compound	space group	functional	result
lanthanum magnesium antimonide LaMg2Sb2	P-3m1	Eliashberg theory (on r2SCAN's linear response, with PBEsol's spin-orbit correction)	electron–phonon coupling constant times mean square phonon energy (r2SCAN, including any spin–orbit correction) 66 meV²; logarithmic moment ω_log of the Eliashberg spectral function at the r2SCAN level, after any spin-orbit correction 9.2 meV
ordered K0.5Na0.5AlSb4	Pmn2_1	r2SCAN+rVV10	calculated Eg 0.49 eV